Computed values

## La₂Zn₄Al₃Ge [P-4m2]
r2SCAN meta-GGA results
formation energy from the elements: -0.47 eV atom⁻¹

## ZnFeF₅ [P-1]
r2SCAN+U results
formation energy from the elements: -2.57 eV atom⁻¹